First-principles data

1. alpha-Al2O3 [R-3c], interstitial C, charge +1, spin 1/2, about C1 symmetry, nucleus: Al with 5 O at 1.80 to 2.06 Å and 1 C at 1.86 Å, 1.86 Å from the atom with the most spin: DD-PBE0 on HSE06 geometries (remark: this charge is never the stable one; the isotropic part lacks core polarization) isotropic ²⁷Al hyperfine coupling a -25.8 MHz, axial ²⁷Al hyperfine coupling b (A∥ = a + 2b) 2.95 MHz